DFT results

| crystal | symmetry | theory | electron occupation of the 4d subshell per zirconium atom | Zr 4d-band center vs. EF (occupied states) [eV] | electron occupation of the 3d subshell per titanium atom | Ti 3d-band center vs. EF (occupied states) [eV] | electron occupation of the 5s subshell per indium atom | In 5s-band center vs. EF (occupied states) [eV] |
|---|---|---|---|---|---|---|---|---|
| ZrTi3In2N2 | #156 | r2SCAN | 2.9 | -2.56 | 2.7 | -2.57 | 1.1 | -5.87 |